First-principles data

B2GP-PLYP-D3(BJ)//ωB97X-D3(BJ) gives Br⁻ production by DEA to gas-phase C2F5Br with C2F5 as the neutral fragment (parent molecule: bromopentafluoroethane) (remark: not checked against measurements) a thermochemical reaction threshold ΔE(0 K) of -0.43 eV.
B2GP-PLYP-D3(BJ)//ωB97X-D3(BJ) predicts that the gas-phase dissociative electron attachment e⁻ + WCp2H2 → WCpH2 + Cp⁻ (remark: not checked against measurements; a ground state's spin is unsure) has a thermochemical reaction threshold ΔE(0 K) of 4.08 eV.
CCSD(T)//ωB97X-D3(BJ) predicts that the gas-phase ion-pair formation e⁻ + AsH2Et → AsH2⁻ + C2H5⁺ + e⁻ (remark: not checked against measurements) has a thermochemical reaction threshold ΔE(0 K) of 9.41 eV.
CCSD(T)//ωB97X-D3(BJ) gives the gas-phase dissociative electron attachment e⁻ + FeBr2 → FeBr + Br⁻ (remark: not checked against measurements; a ground state's spin is unsure) a thermochemical reaction threshold ΔE(0 K) of 0.81 eV.
B2GP-PLYP-D3(BJ)//ωB97X-D3(BJ) predicts that the gas-phase dissociative ionization e⁻ + EtCp → C5H4⁺ (SMILES [C]1C=CC=C1) + C2H5 + 2 e⁻ (parent molecule: ethylcyclopentadienyl radical) (remark: not checked against measurements) has a thermochemical reaction threshold ΔE(0 K) of 12.81 eV.
PBE0-D3(BJ)//ωB97X-D3(BJ) gives the negative-ion formation pathway Sb(NH2) + e⁻ → NH2⁻ + Sb in the gas phase (remark: not checked against measurements; a ground state's spin is unsure) a thermochemical reaction threshold ΔE(0 K) of 1.81 eV.
PBE0-D3(BJ)//ωB97X-D3(BJ) predicts that the gas-phase dissociative ionization e⁻ + InH2Me → InHMe⁺ + H + 2 e⁻ (remark: not checked against measurements) has a thermochemical reaction threshold ΔE(0 K) of 9.13 eV.
CCSD(T)//ωB97X-D3(BJ) predicts that the dissociative (e,2e) reaction of gas-phase BiCl2 leading to neutral BiCl and the Cl⁺ ion (remark: not checked against measurements) has a thermochemical reaction threshold ΔE(0 K) of 15.55 eV.
PBE0-D3(BJ)//ωB97X-D3(BJ) predicts that the gas-phase ion-pair formation e⁻ + SeMe(vinyl) → SeMe⁻ + C2H3⁺ + e⁻ (remark: not checked against measurements) has a thermochemical reaction threshold ΔE(0 K) of 10.17 eV.
r²SCAN-D4//ωB97X-D3(BJ) predicts that the dissociative (e,2e) reaction of gas-phase CHClBr2 leading to neutral CClBr2 and the H⁺ ion has a thermochemical reaction threshold ΔE(0 K) of 17.31 eV.
r²SCAN-D4//ωB97X-D3(BJ) predicts that the gas-phase ion-pair formation e⁻ + iPrCp → C5H4⁻ (SMILES [C]1C=CC=C1) + iPr⁺ + e⁻ (parent molecule: isopropylcyclopentadienyl radical) (remark: not checked against measurements) has a thermochemical reaction threshold ΔE(0 K) of 9.75 eV.
PBE0-D3(BJ)//ωB97X-D3(BJ) gives the gas-phase dissociative ionization e⁻ + GaMe(OMe) → GaMe⁺ + OCH3 + 2 e⁻ (remark: not checked against measurements) a thermochemical reaction threshold ΔE(0 K) of 9.95 eV.
CCSD(T)//ωB97X-D3(BJ) gives the gas-phase dissociative ionization e⁻ + GaH3(thf) → GaH2(thf) + H⁺ + 2 e⁻ (thf: tetrahydrofuran) (remark: not checked against measurements) a thermochemical reaction threshold ΔE(0 K) of 17.17 eV.
CCSD(T)//ωB97X-D3(BJ) predicts that the gas-phase dissociative ionization e⁻ + WO3 → WO2 + O⁺ + 2 e⁻ (remark: not checked against measurements) has a thermochemical reaction threshold ΔE(0 K) of 19.62 eV.
PBE0-D3(BJ)//ωB97X-D3(BJ) predicts that electron-impact ion-pair formation from gas-phase C2F5 giving CF3CF⁺ and F⁻ (parent molecule: pentafluoroethyl radical) (remark: not checked against measurements) has a thermochemical reaction threshold ΔE(0 K) of 11.94 eV.
r²SCAN-D4//ωB97X-D3(BJ) predicts that the gas-phase ion-pair formation e⁻ + RhCp(CO)(py) → RhCp(py)⁻ (rearranged) + CO⁺ + e⁻ (py: pyridine) (remark: not checked against measurements) has a thermochemical reaction threshold ΔE(0 K) of 14.90 eV.
PBE0-D3(BJ)//ωB97X-D3(BJ) gives Cl⁻ production by DEA to gas-phase ZrCl2Br2 with ZrClBr2 as the neutral fragment (remark: not checked against measurements) a thermochemical reaction threshold ΔE(0 K) of 1.33 eV.
PBE0-D3(BJ)//ωB97X-D3(BJ) gives the dissociative (e,2e) reaction of gas-phase B(O)H leading to neutral BH and the O⁺ ion (remark: not checked against measurements) a thermochemical reaction threshold ΔE(0 K) of 23.44 eV.
PBE0-D3(BJ)//ωB97X-D3(BJ) predicts that the gas-phase dissociative electron attachment e⁻ + PFBr → PF + Br⁻ (remark: not checked against measurements) has a thermochemical reaction threshold ΔE(0 K) of -0.32 eV.
PBE0-D3(BJ)//ωB97X-D3(BJ) predicts that the gas-phase dissociative ionization e⁻ + SeHBr → SeBr⁺ + H + 2 e⁻ (remark: not checked against measurements) has a thermochemical reaction threshold ΔE(0 K) of 11.95 eV.
B2GP-PLYP-D3(BJ)//ωB97X-D3(BJ) gives electron-impact cracking of RuOBr4 gas to RuBr4⁺ + O + 2e⁻ (remark: not checked against measurements) a thermochemical reaction threshold ΔE(0 K) of 12.56 eV.
r²SCAN-D4//ωB97X-D3(BJ) predicts that the reaction TeH(SH)(g) + e⁻ → TeH(g) + SH⁻(g) (remark: not checked against measurements) has a thermochemical reaction threshold ΔE(0 K) of -0.12 eV.
B2GP-PLYP-D3(BJ)//ωB97X-D3(BJ) predicts that dissociative electron attachment to gas-phase (CF3)2CO producing CF3CO⁻ and CF3 (parent molecule: hexafluoroacetone) (remark: not checked against measurements) has a thermochemical reaction threshold ΔE(0 K) of 1.90 eV.
ωB97M-V//ωB97X-D3(BJ) gives the gas-phase dissociative ionization e⁻ + 1-C6H12 → CH2CHCH2CH2CH2 + CH3⁺ + 2 e⁻ (parent molecule: 1-hexene) a thermochemical reaction threshold ΔE(0 K) of 13.52 eV.